Simulation summary

Formula, Space group, System, Method, Remark, Result
"Sb_n cluster (n = 2) on silylated α-cristobalite SiO2(101) (OSiMe3 coverage 2.4 nm⁻², OH coverage 2.4 nm⁻²)", -, "most stable structure located, not reacted with the substrate", r2SCAN+rVV10, this method missed its lab check; an atom lies within the surface; may include a change of the surface itself; includes the cost of raising sunken adatoms to the surface, "E_b/n relative to isolated adatoms (positive = attractive) 1.34 eV; single-atom removal energy, referenced to an isolated adatom on the surface 2.68 eV"
H_fcc/Ru(0001) at θ_H = 1, -, "C atom (in a molecule with no bond to the surface; bonded to 3 H and C; one of 3 alike) of intact adsorbed AlEt3, adsorption density 0.99 nm⁻²", RPBE ΔSCF on r2SCAN+rVV10 geometries, "its lab check passed, but had no case like this", BE(C 1s) relative to the Fermi edge with single-line experimental calibration 283.83 eV
[Hf(C6H10NO4)(OH)(H2O)2] species in an aqueous medium, -, "distorted capped trigonal prismatic, singlet, ligand bound by 2 alcohol O, 1 amine N and 1 carboxyl O; ligand, in any protonation state: bicinate", ωB97M-V/SMD//B3LYP-D4 with no outer waters, -, E_HOMO -9.636 eV; energy of the lowest unoccupied molecular orbital (which may be diffuse) 0.678 eV; continuum solvation free energy ΔG_solv -165.7 kJ/mol; dipole moment μ 10.82 D
the reaction Cu(dmap)2* → Cu(dmap)* + dmap* on Al-terminated θ-CuAl2(001) precovered with 21.9 Cu per nm², -, "1.83 nm² cell, dmap: 1-dimethylamino-2-propoxide", rev-vdW-DF2, the layer has a lower arrangement that the search missed; the saddle has no imaginary mode on a rigid slab; the layer rearranges into a lower form than its reference; the layer is metastable, "TS Cu···O distance (bond cleavage) 3.43 Å; Q_ads^TS (Bader, net) -0.81 e; ΔZPE‡ (forward) -0.01 eV"
a-Ga-Zn-O (cation ratio Ga:Zn = 1:2), -, "O atom (neighbours Zn at 1.94 Å (which has 4 O), Ga at 1.95 Å (4 O), Zn at 1.99 Å (4 O), Zn at 2.06 Å (5 O); 3.65 Å from the defect) at interstitial H (charge -1; as H on metal; nearest metals Zn at 1.7 Å, Ga at 1.7 Å, Ga at 2.7 Å, Zn at 2.8 Å and Zn at 3.1 Å)", LAK ΔSCF on r2SCAN geometries, "not checked against measurements; a learned potential made the glass; usually not the lowest form at this charge; without the cell's charged background, about 0.2 eV higher per unit of positive charge", "E_B(O 1s) − ⟨E_B(O 1s, defect-free film)⟩ -0.35 eV"
AlH(CH3)2 on the Al-terminated (110) surface of Al3Ti precovered with 6.4 I/nm², -, periodic surface cell of 1.4 square nanometres, rev-vdW-DF2, the surface itself rearranges; the layer rearranges into a lower form than its reference; an adsorbed state may be short-lived; the layer has a lower arrangement that the search missed, net Bader charge of the adsorbate -0.07 e; work-function difference between the surface with and without the adsorbate -0.06 eV; harmonic ν_max of the adsorbate 3039 cm^-1
amorphous-phase Al3O3N, -, "reaction Al-N + NH3 → Al-NH2 + H-N of one molecule with one Al-N bond, one typical bond, r(Al–N) = 2.04 Å, CN(attacked Al) = 4 O + 1 N, CN(leaving N) = 4 Al, θ at N = 108°, 117°, 124° relative to the bond", r2SCAN on r2SCAN+rVV10 geometries, the same calculation in r2SCAN+rVV10 missed its lab check on reaction energies; a learned potential made the glass; other bonds change too; the search is unsure in glasses with a metal; the molecule splits at another bond first, ΔE_r with respect to the isolated gas molecule and the empty glass host (exothermic if < 0) 2.08 eV
aqueous-phase reaction of HF2⁻ with SiH2(SiH3)-SiH3 (Si cluster model) that breaks the Si-Si bond, -, "explicit solvation by 4 further H2O, 1 mol dm⁻³ etchant, by an associative mechanism", DLPNO-CCSD(T)/CBS//B3LYP-D4 plus ωB97M-V/SMD solvation, this method missed its lab check; the change with temperature is unreliable, log10(k_Eyring/s⁻¹) per bond at 80 °C with 1 mol/L etchant -6.3
SiC, "P6_3mc, No. 186", "Si primary knock-on atom (PKA), 4H structure, 0 K, supercell of 192 atoms, struck atom 4-fold coordinated by C on one of the symmetry-distinct sites, initial kinetic energy 42.8 eV, directed ≈3° from [000-1] and 68° from the line to a bonded atom, aimed 0.2 Å wide of the C atom 3.1 Å down the path, one simulation", r2SCAN molecular dynamics, -, potential energy increase ΔU with respect to the ideal lattice after 413.72 fs 14.17 eV
INT2 structure on the aqueous-phase pathway for Sn–O scission of SnF3-OSn(OH)3 (a molecular model of SnO2) by the HF2⁻ anion, -, "3 further explicit waters, etchant at 1 mol/L, a path on which the metal first binds the new group; at this point: with the bond whole and a new group other than water on the metal", ωB97M-V/SMD//B3LYP-D4, -, Wiberg index of the scissile Sn–O bond to the leaving group 0.44; IAO net charge q(Sn) of the central atom 2.13 e; leaving-oxygen IAO charge -0.85 e
H2O(ads) → OH(ads) + H(ads) on Ir(111) with 1.9 nm⁻² of preadsorbed hexafluoroacetylacetonate, -, "1.61 nm² cell, hfac: hexafluoroacetylacetonate", harmonic transition-state theory on r2SCAN+rVV10//rev-vdW-DF2, "the same calculation in rev-vdW-DF2 missed its lab check on clean surfaces' barriers; the layer rearranges into a higher form than its reference, and a lower one may exist", "log10 k_fwd (s⁻¹) at 200 °C 2.3; log10 k_fwd (s⁻¹) at 300 °C 4.2; log10 k_fwd (s⁻¹) at 400 °C 5.5; lg(k_rev/s⁻¹) at 300 °C, site-normalised, unit coverages 7.9"
F on O's site in amorphous InGaZnO4 (cooled at 3 K/ps), -, mean over sites, r2SCAN + transition-state theory, a learned potential made the glass; not checked against measurements; a lower hop is often missed; one hop doesn't show how mobile it is, "log₁₀ of the minimum-barrier F site-to-site hop rate (per s), charge +1, at 100 °C -8.3; log₁₀ of the minimum-barrier F site-to-site hop rate (per s), charge +1, at 250 °C -2.1; log₁₀ of the minimum-barrier F site-to-site hop rate (per s), charge +1, at 400 °C 1.4"
(2×1)-reconstructed Si(100) surface with each dimer atom capped by a single H, -, "etch step (*Si)2(*SiH)SiF + HF(g) + H2O(g) → (*Si)(*SiH)SiF2 + *SiH + H2O(g) (HF breaking the Si-Si back bond, with H2O as the proton's relay; doped with P; P in place of a subsurface Si, two bonds from the site), lateral cell size: 1.18 nm²", rev-vdW-DF2//r2SCAN+rVV10, "not checked against measurements; a state is metallic, and so sensitive to the k-mesh", ΔE_ads of the co-adsorbed reactant pair (negative if favorable) -0.86 eV; reaction energy ΔE at the most favourable site found (isolated reactants to isolated products) -0.74 eV
amorphous Ga-Zn oxide (Ga:Zn = 5:1), -, "Ga atom (bonded to 5 O; 2.73 Å from the defect) at interstitial H (charge -1; as H on metal; nearest metals Ga at 1.6 Å, Ga at 2.7 Å, Ga at 3.2 Å, Ga at 3.2 Å and Zn at 3.4 Å)", LAK on r2SCAN geometries, such values missed their lab check; a learned potential made the glass; usually not the lowest form at this charge; includes a lasting rearrangement of the glass, NQCC C_Q for Ga-71 -24.2 MHz
m-ZrO2, -, "Ca_Zr–Cl_O center, charge 0, spin 1/2, on the O site with 3 Zr at a mean 2.09 Å, about C1 symmetry, nucleus: Zr with 7 O at 2.07 to 2.29 Å and 1 Cl at 2.87 Å, 2.13 Å from the atom with the most spin", DD-PBE0 on HSE06 geometries, this charge is never the stable one, quadrupolar coupling constant of ⁹¹Zr -24.6 MHz; Voronoi atomic spin population ρ -0.011 electrons
rhombohedral InGaZnO4 (R3m) with V substituting for 11.1% of the Zn (1.4×10²¹ dopants per cm³), -, "crystalline, Ga and Zn in distinct layers, ordered neutral dopants, lattice constants fixed at pristine r2SCAN values, SOC neglected", HSE06 on r2SCAN geometries, "not checked against measurements; unreliable, as the coarse k-mesh may polarize the carriers falsely", total magnetic moment per dopant 2 μ_B; local magnetic moment of V 1.86 μ_B; magnetic moment on the atoms neighboring V -0.01 μ_B
unsupported (001) nanosheet comprising 6 cationic layers of t-HfO2 (P42/nmc), -, "top and bottom surfaces each with 2 NH3 added per 25 Å², Miller indices of the 3.6 × 3.6 × 5.2 Å cell", HSE06 on r2SCAN+rVV10 geometries, not checked against measurements; the bare film is only metastable; it may have no barrier to the lower form; only metastable, adsorption energy per NH3 relative to the bare film (negative if favorable) -0.535 eV
H2(ads) → 2 H(ads) on Mo(321) covered with 3.0 (CH3)3CN nm⁻², -, periodic surface cell of 1.67 square nanometres, optB88-vdW//rev-vdW-DF2, "the same calculation in rev-vdW-DF2 missed its lab check on clean surfaces' barriers; the layer rearranges into a higher form than its reference, and a lower one may exist; an adsorbed state may be short-lived; it may split as it lands; the layer has a lower arrangement that the search missed; the search may have missed a lower arrangement of the layer", activation energy (E_a) relative to the adsorbed reactant state 0.03 eV
amorphous 1:2:1 indium-gallium-zinc oxide, -, "O atom (bonded to 1 Ga and 2 Zn; 3.39 Å from the defect) at an O vacancy (charge +2; the missing O was bonded to 1 In and 2 Ga; nearest metals Ga at 2.0 Å, In at 2.4 Å, Ga at 3.0 Å, Ga at 3.1 Å and Ga at 3.2 Å)", LAK on r2SCAN geometries, "such values missed their lab check; a learned potential made the glass; the sign means little, as η is near 1", C_Q(¹⁷O) -4.61 MHz
Al_In-F complex near the a-HfO2/a-In2O3 interface, -, "z = 6.7 Å into amorphous In2O3, with z = 0 at interface 1", HISS, one site in one model; includes a wider rearrangement of the stack; involves a charge at which the stack's own anions bond to each other; the same calculation in HSE06 missed its lab check, "ε(+2/+1) − E_VBM, a-In2O3 1.66 eV"
amorphous 1:1:2 indium-gallium-zinc oxide, -, "Ga atom (bonded to 5 O; 3.72 Å from the defect) at interstitial H (charge -1; as a hydroxyl; nearest metals Zn at 2.4 Å, Zn at 2.5 Å, Zn at 2.6 Å, Zn at 2.7 Å and In at 2.8 Å)", HSE06 on r2SCAN geometries, "such values missed their lab check; a learned potential made the glass; it may ionize in a larger cell; metals trap two of the electrons, and in HSE06 such forms are almost never as stable as charge +1", NQCC C_Q for Ga-71 -19.7 MHz
amorphous SiO2 on amorphous InGaZnO4, -, "added N atom (bonded to 1 Si at 1.78 Å, 1 Zn at 2.04 Å and 2 In at 2.07 to 2.13 Å; 1.3 Å into the amorphous InGaZnO4 from the interface) at an O vacancy with 2 N in place of 2 O beside it (charge 0; 1.0 Å into the amorphous InGaZnO4 from the interface) in a stack", HSE06 ΔSCF, atoms' shifts narrowly missed their lab check; one small model of the interface; includes a wider rearrangement of the stack, N 1s core level to amorphous InGaZnO4 VBM energy separation (calibrated to one measured peak) 394.15 eV
"magnesium-doped HfO2 in the polar Pca2_1 phase, Mg on 6.25% of cation sites with compensating V_O on 3.12% of O sites", -, "ε_xx = ε_yy = +2% referred to the polar phase's (111) plane, this phase's own lowest-energy orientation, one SQS realization, Hf30Mg2O62", DFT (PBEsol), not checked against measurements, energy relative to the polar orthorhombic Pca2_1 film -0.2 meV per formula unit
the reaction Rh(hfac)(CO)2* → Rh(CF3C(O)CC(CF3)O)(CO)2* + H* on Rh(111) precovered with 0.6 hfac per nm², -, "1.57 nm² cell, hfac: hexafluoroacetylacetonate", optB88-vdW//rev-vdW-DF2, the same calculation in rev-vdW-DF2 missed its lab check on clean surfaces' barriers, "activation energy (E_a) relative to the adsorbed reactant state 1.43 eV; apparent activation barrier, referenced to the gas-phase reactant -1.91 eV; transition-state energy relative to that on the clean surface, both referenced to the gas phase 0.02 eV"
"hydroxylated hexagonal La2O3(0001), with 10.0 OH per nm²", -, "surface O atom (bonded to 3 La, and to Al of the adsorbate; 0.7 Å below the adsorbate-free surface's top heavy atom) beside the adsorbed product of the step O-H* + AlMe2(OiPr) → O-AlMe(OiPr)* + CH4, coverage 0.83 per nm²", HSE06 ΔSCF on r2SCAN+rVV10 geometries, "its lab check passed, but had no case like this; one of several forms of this termination; the surface is metastable, as it has a lower form; the product may have lower forms; a little less sure, as it converged slowly", binding energy E_b of the oxygen 1s level with respect to the vacuum level of the surface without adsorbates (calibrated to one measured line) 532.78 eV
"hydroxylated wurtzite ZnO(0001), OH_br density = 5.6 nm⁻² (br = bridging)", -, "reaction O-H* + SnMe4 → O-SnMe3* + CH4 (first ligand exchange), 1.08 nm² simulation cell", HSE06-D3(BJ)//r2SCAN+rVV10, r2SCAN+rVV10 missed its lab check on barriers; the polar slab has an unscreened field, activation energy (largest minimum-to-saddle rise) 0.73 eV
a-In-Ga-O (cation ratio In:Ga = 1:1), -, "O atom (bonded to 2 In and 1 Ga; 3.34 Å from the defect) (the higher in shift of 2 such) at an O vacancy with one H 3.4 Å away (charge -1; as H on metal; the missing O was bonded to 3 In and 1 Ga; the metals nearest to the vacant site are In at 1.5 Å, In at 2.0 Å, Ga at 2.2 Å, In at 3.3 Å and Ga at 3.6 Å)", r2SCAN meta-GGA, "not checked against measurements; a learned potential made the glass; metals trap two of the electrons, and in HSE06 such forms are almost never as stable as charge +1; without the cell's charged background, about 0.2 eV higher per unit of positive charge; with the core hole its sign may differ", initial-state contribution to the O 1s binding energy shift from the average over O atoms in the defect-free film 0.15 eV; initial-state ΔBE(O 1s) vs. the same atom without the defect 0.10 eV
a-In-Zn-O (cation ratio In:Zn = 5:1), -, "O atom (bonded to 2 In and 2 Zn; 2.80 Å from the defect) at interstitial H (charge -1; as H on metal; nearest metals In at 1.9 Å, In at 1.9 Å, In at 3.2 Å, In at 3.2 Å and In at 3.5 Å)", LAK on r2SCAN geometries, such values missed their lab check; a learned potential made the glass; usually not the lowest form at this charge; includes a lasting rearrangement of the glass, C_Q(¹⁷O) -1.82 MHz
"erbium-doped ZrO2 in the polar Pca2_1 phase, Er on 6.25% of cation sites with compensating V_O on 1.56% of O sites", -, "(001) thin film, in-plane biaxial strain -2%, one Zr30Er2O63 quasirandom supercell, homogeneous ferroelectric switching with the path passing through the tetragonal polymorph", DFT-LDA, the same calculation in r2SCAN+rVV10 missed its lab check; real films switch at far lower fields, "forward-switching intrinsic E_c, from the steepest gradient of the energy–polarization path 10.0 MV/cm; backward-switching intrinsic E_c, from the steepest gradient of the energy–polarization path 9.7 MV/cm"
4H-SiC (space group P6₃mc) with 1.56% of the Si atoms replaced by Se (7.6×10²⁰ cm⁻³), -, "neutral dopants periodically arranged on quasi-cubic sites (4 C neighbors, symmetry 3m), undoped lattice constants from r2SCAN, SOC omitted", TASK on r2SCAN geometries, "not checked against measurements; another form is close in energy, and other methods may prefer it", impurity scattering potential for electrons (rms matrix element times cell volume) at q = 1.18 Å⁻¹ and 0.00 eV from the conduction band edge 15 eV Å³
the second transition state in the aqueous cleavage of the Ge-Ge bond of GeH(OH)2-GeH3 (a cluster model of germanium) by water (helped by NH3), -, "3 further explicit waters, etchant at 1 mol/L, associative path; at this point: Ge-Ge breaks", ωB97M-V/SMD//B3LYP-D4, -, Ge–Ge(leaving group) Wiberg bond index 0.17; IAO net charge q(Ge) of the central atom 1.44 e; leaving-germanium IAO charge -0.38 e
Ti replacing Ru at the Σ9 (221) symmetric tilt boundary about [1-10] in CsCl-type RuAl, -, "Ru-site substitution at the loosest site, GB area per solute 0.80 nm²", r2SCAN meta-GGA, not checked against measurements, segregation energy relative to a substitutional site in bulk RuAl (negative = favorable segregation) 0.53 eV